Calculated properties

formula & space group & functional & result \\
\hline
NiCu$_{4}$Al$_{5}$ & P3m1 & mBEEF & DOS near E$_{F}$ (about ±0.2 eV) 0.358 states/eV per atom \\
Ca$_{3}$Al$_{2}$P$_{4}$ & C2/c & PET-OMat-S (machine-learned potential) & shear modulus (VRH average) 34.63 GPa; VRH-averaged elastic modulus E 86.38 GPa; Poisson's ratio ν$_{H}$ in the Hill approximation 0.247; speed of sound (longitudinal, polycrystalline) 6.491 km s⁻¹; aggregate shear-wave velocity V$_{S}$ 3.761 km s⁻¹; elastic Debye temperature θ$_{D}$ 440.4 K \\